Computed values

r2SCAN+rVV10 gives KYNb6Cl18 in R3 a total magnetic moment per atom of 0.00 Bohr magnetons per atom.
r2SCAN+rVV10 predicts that GeK2Se3 in P21/c, No. 14 has a ρ of 3.44 g cm⁻³, a signed distance to the hull of all other phases (positive above) of 8 meV atom⁻¹ and an E_coh of 3.34 eV per atom. Experiment gives GeK2Se3 (triclinic, P-1) a density of 3.48 g/cm³ (directly measured density).
HSE06 hybrid DFT gives ordered Cs0.5Rb0.5InS2 in C2/c, No. 15 a calculated minimum direct energy gap of 3.26 eV and a calculated band gap including spin-orbit coupling of 3.23 eV.
r2SCAN+rVV10 gives KGa2Mo2O8(AsO4) in P-1 (no spin) an E_form of -2.01 eV per atom.
RPBE predicts that the (100) surface of Ag2Au10Cu21Pd3 in Pmmm, No. 47 has an adsorption energy of atomic oxygen at the GGA-RPBE level of 1.19 eV, a ΔE_OOH* (RPBE) of 3.76 eV and a RPBE adsorption energy of O relative to that of OOH of -2.57 eV.
r2SCAN+rVV10 gives GaSe in P-62c, No. 190 a total magnetic moment per atom of 0.00 Bohr magnetons per atom.
r2SCAN+rVV10 gives AlLi3S4V in P21/m, No. 11 a site magnetic moment (max.) of 2.47 μB, a μ_0M_s of 0.00 T and an energy of the lowest non-ferromagnetic order relative to the ferromagnetic state of -6.2 meV per magnetic atom.
r2SCAN+rVV10 predicts that Li3TlF6 in P21/c has a mean atomic volume of 10.8 Å³/atom.
r2SCAN meta-GGA predicts that the (011) surface of TiSbTe in Immm (slab: large) has a r2SCAN-calculated fluorine adsorption energy ΔE_F of -0.83 eV.
r2SCAN+D4 gives Al2SbSe in R3m a total magnetic moment per atom of 0.00 Bohr magnetons per atom.
r2SCAN meta-GGA predicts that KTaP2 in I-42d has a total magnetic moment per atom of 0.00 Bohr magnetons per atom.
r2SCAN+rVV10 gives FLiO2Ti in C2/m, No. 12 a total magnetic moment per atom of 0.00 Bohr magnetons per atom.
r2SCAN meta-GGA predicts that Ni2Pd5Al8 in R-3m has a shear modulus of 54 GPa and a Young's modulus of 146 GPa.
r2SCAN meta-GGA predicts that the (105) surface of As2MgNi2 in I4/mmm, No. 139 (no spin) has a work function φ of 4.23 eV.
r2SCAN meta-GGA predicts that InNbO3 in Pm-3m, No. 221 has a total magnetic moment per atom of 0.00 Bohr magnetons per atom.
r2SCAN meta-GGA gives the (010) surface of CrNaO4Ti in P21/c, No. 14 an E_vac − E_VBM of 4.74 eV.
r2SCAN+rVV10 gives a neutral oxygen vacancy defect (VO) in BiLi3Mg2O6 in C2/m, No. 12 a change in total supercell magnetisation on introducing a vacancy of 0.00 μB.
r2SCAN meta-GGA predicts that the (100) surface of ordered Sn0.1Si0.9 in P21, No. 4 has a specific surface energy of 1.30 J/m^2.
the study of doping limits (r2SCAN+rVV10, against HSE06's band edges) predicts that SbSiTe3 in R-3, No. 148 has a lowest Fermi level attainable by p-type doping, referenced to the VBM of -0.54 eV.
r2SCAN+U predicts that O3W in P212121, No. 19 has a signed distance to the hull of all other phases (positive above) of 25 meV atom⁻¹.
r2SCAN meta-GGA gives As6AuPd2 in Pca21, No. 29 a ρ of 8.37 g cm⁻³, an E_coh of 3.43 eV per atom and a total density of states (TDOS) at EF of 0.253 per eV per atom.
r2SCAN meta-GGA gives the (001) surface of Bi2NiO4 in P4/ncc (no spin) an E_vac − E_VBM of 4.23 eV.
r2SCAN meta-GGA predicts that CsK2Bi2Ta3O12 in C2/m has a total magnetic moment per atom of 0.00 Bohr magnetons per atom.
HSEsol predicts that B2CaO7SiSr in Cmm2, No. 35 has a total magnetic moment per atom of 0.00 Bohr magnetons per atom.